crystal	system	functional	remark	quadrupole coupling C_Q of ⁷¹Ga [MHz]	field-gradient asymmetry η
amorphous InGaZnO4 of low density (5.24 g/cm³)	Ga atom (bonded to 4 O; 3.06 Å from the defect) at interstitial H (charge -1; as H on metal; nearest metals In at 1.9 Å, In at 2.1 Å, Ga at 3.1 Å, Zn at 3.3 Å and Zn at 3.5 Å)	r2SCAN	such values missed their lab check; a learned potential made the glass; usually not the lowest form at this charge; the sign means little, as η is near 1	-11.7	0.96